Calculated properties

compound & symmetry & functional & remark & average volume per atom [Å^3/atom] \\
\hline
SnGe2SiS8 & #81 & DFT-r2SCAN & - & 25 \\
Y3Pd2Mg7 & #166 & DFT-PBEsol & - & 22 \\
Mg2TiVIr2Zn2 & P-4m2 & DFT-PBEsol & - & 14 \\
Y5LiIn4 & #123 & DFT-PBEsol & - & 25 \\
Sr3CdO4 & #221 & MACE-MPA-0 (machine-learned potential) & - & 17 \\
Cs2VI5Br & #107 & DFT-PBEsol & doubtful: it relaxed to a cell whose proportions differ from the given one's by over 8% & 38 \\
Nb3Ru5Ni4 & #47 & r2SCAN+rVV10 & - & 13 \\
Mg2Al2Se5 & #164 & PET-OMat-S+D3(BJ) (machine-learned potential) & - & 23 \\